Computed values

Within r2SCAN+rVV10, the reaction RuO4 → RuO4 (which only trades O with the surface, and is left with no bond to it) on amorphous SiO2 with 4.1 Si-CH3 per nm² (1.45 nm² cell) (remark: one patch of a glass that a learned potential made; the saddle may be that of another motion; the slab may have a lower form) is found to have a Bader charge of the reacting Si atom at the transition state of 3.34 e and a Bader charge of the reacting Ru atom at the transition state of 2.47 e.